Simulation summary

crystal	space group	system	theory	result
HfZr4Nb2N7	No. 8	neutral Vac_Zr center (site 4 of 4), 42-atom supercell, elemental reference states	DFT (PBEsol)	defect formation energy 3.2 eV
RuRhCrFeP4	No. 6	-	r2SCAN+SOC	calculated bandgap 0.0 eV